DFT results

We ran HSE on the Ca–vacancy complex (Ca_Ga–V_Ga) in monoclinic Ga2O3 (charge -1, spin 1/2, on the Ga site with 4 O at a mean 1.84 Å and the Ga site with 6 O at a mean 2.00 Å, about C1 symmetry, nucleus: Ga with 6 O at 1.93 to 2.18 Å, 2.18 Å from the atom with the most spin) and found that its ⁶⁹Ga nuclear quadrupole coupling eQV_zz/h is 22.4 MHz, its asymmetry parameter of the electric-field-gradient (EFG) tensor is 0.56, its net unpaired spin inside the atomic Voronoi polyhedron is 0.002 electrons, its local s-channel spin population (PAW-sphere projection) is -0.001 electrons and its atomic d spin population ρd (PAW sphere) is 0.002 electrons. We ran r2SCAN on HSE06 geometries on the Cd–P complex (Cd_Ga–P_N) in wurtzite GaN (space group P6_3mc) (charge 0, spin 1/2, about Cs symmetry, nucleus: Ga with 3 N at 1.92 to 1.93 Å and 1 P at 2.23 Å, 2.23 Å from the atom with the most spin) and found that its ⁶⁹Ga nuclear quadrupole coupling eQV_zz/h is 12.1 MHz and its net unpaired spin inside the atomic Voronoi polyhedron is 0.004 electrons. When the Ga–vacancy complex (Ga_Al–V_Al) in 2H-AlN (charge -2, spin 1/2, about Cs symmetry, nucleus: Ga with 4 N at 1.91 to 1.95 Å, part of the defect, 1.92 Å from the atom with the most spin) is calculated with HSE, the ⁶⁹Ga nuclear quadrupole coupling eQV_zz/h is -15.8 MHz, the asymmetry parameter of the electric-field-gradient (EFG) tensor is 0.32, the net unpaired spin inside the atomic Voronoi polyhedron is -0.003 electrons, the local s-channel spin population (PAW-sphere projection) is -0.005 electrons, the p-orbital spin population in the atom's PAW sphere is -0.011 electrons and the atomic d spin population ρd (PAW sphere) is 0.010 electrons. When Ga on Zr's site next to N on O's site in monoclinic ZrO2 (space group P21/c) (charge +3, spin 1/2, on the O site with 3 Zr at a mean 2.09 Å, about C1 symmetry, nucleus: Ga with 4 O at 1.86 to 1.97 Å and 1 N at 1.94 Å, part of the defect, 1.94 Å from the atom with the most spin) is calculated with DD-PBE0 on HSE06 geometries, the ⁶⁹Ga nuclear quadrupole coupling eQV_zz/h is 30.4 MHz and the net unpaired spin inside the atomic Voronoi polyhedron is 0.017 electrons. We ran DD-PBE0 on HSE06 geometries on the Al–Ga complex (Al_Sn–Ga_Sn) in rutile SnO2 (space group P4_2/mnm) (charge -1, spin 1/2, about Cs symmetry, nucleus: Ga with 6 O at 1.95 to 2.23 Å, part of the defect, 2.23 Å from the atom with the most spin) and found that its ⁶⁹Ga nuclear quadrupole coupling eQV_zz/h is 15.0 MHz and its net unpaired spin inside the atomic Voronoi polyhedron is -0.006 electrons. When the Ga–vacancy complex (Ga_Si–V_C) in 4H-SiC (4H polytype, charge 0, spin 1/2, on the hexagonal site of Si and the quasi-cubic site of C, about Cs symmetry, nucleus: Ga with 3 C at 1.98 to 2.00 Å, part of the defect, 3.11 Å from the atom with the most spin) is calculated with DD-PBE0 on HSE06 geometries, the ⁶⁹Ga nuclear quadrupole coupling eQV_zz/h is 76.5 MHz and the net unpaired spin inside the atomic Voronoi polyhedron is 0.017 electrons. We ran r2SCAN on HSE06 geometries on the N–N complex (N_O–N_O) in ZnGaInO4 (space group P2/m) (Ga and Zn ordered in rows, charge +1, spin 1/2, on the O site with 2 Ga and 2 Zn at a mean 1.99 Å and the O site with 2 Ga and 2 Zn at a mean 1.99 Å, about C2h symmetry, nucleus: Ga with 5 O at 1.88 to 2.16 Å, 3.55 Å from the atom with the most spin, mean of 4 alike) (remark: the sign means little, as η is near 1) and found that its ⁶⁹Ga nuclear quadrupole coupling eQV_zz/h is -8.13 MHz.